With r2SCAN+rVV10, we obtain for Pt_2 cluster on monolayer MoS₂ (energetically best arrangement flat on the substrate) a shortest Pt-Pt bond length in the cluster of 2.84 Å, a shortest interatomic distance to S in the surface of 2.22 Å, a cluster net charge from Bader analysis of 0.11 e, a net spin magnetization of the cluster by Hirshfeld partitioning of 0.0 μB and an E_adh (vs. isolated cluster at its as-adsorbed geometry, positive if bound) of 4.30 eV.

With r2SCAN+rVV10, we obtain for Pt2 cluster adsorbed on clean TiN(100) (most stable three-dimensional or standing geometry) a shortest Pt-Pt bond length in the cluster of 2.32 Å, a shortest interatomic distance to N in the surface of 2.00 Å, a cluster net charge from Bader analysis of -0.89 e, a net spin magnetization of the cluster by Hirshfeld partitioning of 0.0 μB and an E_adh (vs. isolated cluster at its as-adsorbed geometry, positive if bound) of 4.79 eV.

Calculations on a 3-atom Pt cluster on Co(0001) (lowest heaped or upright form) with RPBE yield a shortest Pt-Pt bond length in the cluster of 2.52 Å, a shortest interatomic distance to Co in the surface of 2.40 Å, a cluster net charge from Bader analysis of -0.93 e, a net spin magnetization of the cluster by Hirshfeld partitioning of 1.3 μB and an E_adh (vs. isolated cluster at its as-adsorbed geometry, positive if bound) of 6.37 eV.

With r2SCAN+rVV10, we obtain for 2-atom platinum cluster on the (111) surface of copper (energetically best arrangement flat on the substrate) a shortest Pt-Pt bond length in the cluster of 2.58 Å, a shortest interatomic distance to Cu in the surface of 2.44 Å, a cluster net charge from Bader analysis of -0.77 e, a net spin magnetization of the cluster by Hirshfeld partitioning of 0.0 μB and an E_adh (vs. isolated cluster at its as-adsorbed geometry, positive if bound) of 6.87 eV.

With r2SCAN+rVV10, we obtain for supported Pt_5 cluster on bare β-phase Si₃N₄(0001) (most stable three-dimensional or standing geometry) (remark: the surface is metastable, as it has a lower form) a shortest Pt-Pt bond length in the cluster of 2.45 Å, a shortest interatomic distance to N in the surface of 2.02 Å, a cluster net charge from Bader analysis of -0.94 e, a net spin magnetization of the cluster by Hirshfeld partitioning of 1.7 μB and an E_adh (vs. isolated cluster at its as-adsorbed geometry, positive if bound) of 13.13 eV.

With r2SCAN+rVV10, we obtain for Pt_6 cluster on monolayer WSe₂ (most stable three-dimensional or standing geometry) a shortest Pt-Pt bond length in the cluster of 2.49 Å, a shortest interatomic distance to Se in the surface of 2.31 Å, a cluster net charge from Bader analysis of -0.34 e, a net spin magnetization of the cluster by Hirshfeld partitioning of 1.9 μB and an E_adh (vs. isolated cluster at its as-adsorbed geometry, positive if bound) of 5.04 eV.

With r2SCAN+rVV10, we obtain for a 4-atom Pt nanocluster on the clean (10-10) face of wurtzite-type ZnO (energetically best arrangement flat on the substrate) (remark: the flat form isn't level) a shortest Pt-Pt bond length in the cluster of 2.47 Å, a shortest interatomic distance to O in the surface of 1.98 Å, a cluster net charge from Bader analysis of -0.13 e, a net spin magnetization of the cluster by Hirshfeld partitioning of 0.0 μB and an E_adh (vs. isolated cluster at its as-adsorbed geometry, positive if bound) of 6.90 eV.

With r2SCAN+rVV10, we obtain for a 4-atom Pt cluster on monolayer h-BN (lowest heaped or upright form) a shortest Pt-Pt bond length in the cluster of 2.50 Å, a shortest interatomic distance to N in the surface of 2.22 Å, a cluster net charge from Bader analysis of -0.10 e, a net spin magnetization of the cluster by Hirshfeld partitioning of 2.0 μB and an E_adh (vs. isolated cluster at its as-adsorbed geometry, positive if bound) of 2.82 eV.